Calculated properties

r2SCAN run on CaHgGe [P63mc] finished: mean Bader basin volume (Ca) = 14.2 Å³, mean Bader basin volume (Hg) = 29.0 Å³, mean Bader basin volume (Ge) = 26.6 Å³
r2SCAN run on EuLaO5RaZn [Fmmm, orthorhombic] finished: hole mass (along a) = 0.79 m_e, hole mass (along c) = 2.3 m_e, hole mass (along b) = 2.6 m_e